DFT results

Crystal; Symmetry; Method; Nearest-neighbour Cr–Se distance [angstrom]; Nearest-neighbour Ti–Se distance [angstrom]; Nearest-neighbour Ba–Se distance [angstrom]
trigonal Ba2CrTiSe6; #164; r2SCAN+rVV10; 2.52; 2.54; 3.48